First-principles data

Formula & System & Functional & Remark & Result \\
\hline
amorphous SiO$_2$ with 4.1 OH per 100 Å² of surface & reaction O-H* + RuCpEt(CO)2 → O-Ru(C5H5)(CO)2* + C2H6 (RuCpEt(CO)2 = dicarbonyl(cyclopentadienyl)(ethyl)ruthenium), 1.45 nm² periodic slab, gas held at 10 Pa & transition-state theory on HSE06-D3(BJ)//r²SCAN+rVV10 & r2SCAN+rVV10 missed its lab check on sticking probabilities; an approximate top, which may be no true saddle; one patch of a glass that a learned potential made; the slab has a lower form & log₁₀ of the net reaction rate per surface site (s⁻¹) at 150 °C, side reactions ignored -1.5; log₁₀ of the net reaction rate per surface site (s⁻¹) at 250 °C, side reactions ignored -1.5; log₁₀ of the net reaction rate per surface site (s⁻¹) at 350 °C, side reactions ignored -1.4; log₁₀ of the net reaction rate per surface site (s⁻¹) at 450 °C, side reactions ignored -1.3 \\
clean Ru(0001) surface & reaction Ta(NMe2)5 → C10H29N5Ta* + H* (by C-H scission; Ta(NMe2)5 = pentakis(dimethylamido)tantalum) at a full inhibitor layer of (dimethylamino)trimethylsilane (bound by SiMe3(NMe2) → SiC5H14N* + ½ H2; 1.9 per nm²), 1.57 nm² periodic slab, gas held at 10 Pa & transition-state theory on r²SCAN+rVV10 & not checked against measurements; an unconfirmed saddle; assumes that the H is carried off; the inhibitors move aside, over an unknown barrier; with estimated vibrations & log₁₀ of the net reaction rate per surface site (s⁻¹) at 150 °C, side reactions ignored -4.6; log₁₀ of the net reaction rate per surface site (s⁻¹) at 250 °C, side reactions ignored -4.8; log₁₀ of the net reaction rate per surface site (s⁻¹) at 350 °C, side reactions ignored -4.9 \\
amorphous Al$_2$O$_3$ surface with 7.2 OH groups per nm² after chemisorption of Mo(C$_6$H$_6$)$_2$ as Mo(C$_6$H$_6$)* with elimination of C$_6$H$_6$ & reaction Mo(C6H6)* + H2 → MoH(C6H6)* + H* (with that H on an atom that held the fragment), 1.11 nm² periodic slab, gas held at 10 Pa & transition-state theory on rev-vdW-DF2//r²SCAN+rVV10 & not checked against measurements; a lower path may exist; one patch of a glass that a learned potential made; the precursor's own reaction is doubtful; the product can fall back, so it assumes a further step that takes 1 s; the saddle may be that of another motion; the slab has a lower form; with estimated vibrations & log₁₀ of the net reaction rate per surface site (s⁻¹) at 150 °C, side reactions ignored -21.7; log₁₀ of the net reaction rate per surface site (s⁻¹) at 250 °C, side reactions ignored -19.7; log₁₀ of the net reaction rate per surface site (s⁻¹) at 350 °C, side reactions ignored -18.4; log₁₀ of the net reaction rate per surface site (s⁻¹) at 450 °C, side reactions ignored -17.4 \\
amorphous Si3N4 with 4.3 NH2 and 4.3 NH per nm², carrying the product of Ru(dmbd)(CO)3 → Ru(dmbd)(CO)2* + CO & reaction Ru(dmbd)(CO)2* + H2 → RuH(CO)2(dmbd·H)*, 1.16 nm² periodic slab, gas held at 10 Pa & transition-state theory on rev-vdW-DF2//r²SCAN+rVV10 & not checked against measurements; a higher saddle may lie on the way; its edge-sharing tetrahedra may be unusually reactive; one patch of a glass that a learned potential made; the product can fall back, so it assumes a further step that takes 1 s; the slab has a lower form & log₁₀ of the net reaction rate per surface site (s⁻¹) at 150 °C, side reactions ignored -15.1; log₁₀ of the net reaction rate per surface site (s⁻¹) at 250 °C, side reactions ignored -14.2; log₁₀ of the net reaction rate per surface site (s⁻¹) at 350 °C, side reactions ignored -13.7; log₁₀ of the net reaction rate per surface site (s⁻¹) at 450 °C, side reactions ignored -13.3 \\
amorphous HfO$_2$ with 6.7 OH per 100 Å² of surface & reaction O-H* + Hf(MeCp)2Me2 → O-Hf(MeCp)Me2* + MeCpH (Hf(MeCp)2Me2 = dimethylbis(methylcyclopentadienyl)hafnium) at a full inhibitor layer of butanethiol (bound by BuSH + OH* → C4H9S* + H2O; 3.3 per nm²), 1.19 nm² periodic slab, gas held at 10 Pa & transition-state theory on rev-vdW-DF2//r²SCAN+rVV10 & not checked against measurements; a higher saddle may lie on the way; a surface atom is drawn up, over an unknown barrier; an unconfirmed saddle; one patch of a glass that a learned potential made; the separated products may be too high; with estimated vibrations & log₁₀ of the net reaction rate per surface site (s⁻¹) at 150 °C, side reactions ignored -30.0; log₁₀ of the net reaction rate per surface site (s⁻¹) at 250 °C, side reactions ignored -24.7; log₁₀ of the net reaction rate per surface site (s⁻¹) at 350 °C, side reactions ignored -21.2 \\
clean W(110) surface & reaction HfCp(NMe2)3 → C11H22HfN3* + H* (by C-H scission; HfCp(NMe2)3 = (cyclopentadienyl)tris(dimethylamido)hafnium) at a full inhibitor layer of benzaldehyde (bound by benzaldehyde → C7H5O* + ½ H2; 2.0 per nm²), 1.48 nm² periodic slab, gas held at 10 Pa & transition-state theory on rev-vdW-DF2//r²SCAN+rVV10 & not checked against measurements; a product has no bond to the surface, and might desorb; an unconfirmed saddle; assumes that the H is carried off; with estimated vibrations & log₁₀ of the net reaction rate per surface site (s⁻¹) at 150 °C, side reactions ignored -7.9; log₁₀ of the net reaction rate per surface site (s⁻¹) at 250 °C, side reactions ignored -7.8; log₁₀ of the net reaction rate per surface site (s⁻¹) at 350 °C, side reactions ignored -7.7 \\